{"compound": "Mo at the coincidence interface of Ru(0001) with Ti(0001)", "system": "most stable site, one solute atom per 1.01 nm², matched at 16:13 surface cells, rotated by 13.9°, Ti strained by 2.2% and 2.2%", "method": "r²SCAN", "remark": "an idealized interface, with no sites tried inside the Ti", "shortest Mo-Ru distance from the solute [angstrom]": 2.64, "Bader charge of the Mo solute [e]": 0.85, "on-site moment of the Mo solute by Hirshfeld population analysis [μ_B]": 0.00, "V_Voronoi of the Mo solute [Å3]": 13.8}
{"compound": "Mo at the (10-12)[1-210] symmetric tilt grain boundary in hcp Ru", "system": "most stable site, one solute atom per 0.69 nm²", "method": "r²SCAN", "shortest Mo-Ru distance from the solute [angstrom]": 2.59, "Bader charge of the Mo solute [e]": 0.84, "V_Voronoi of the Mo solute [Å3]": 14.9}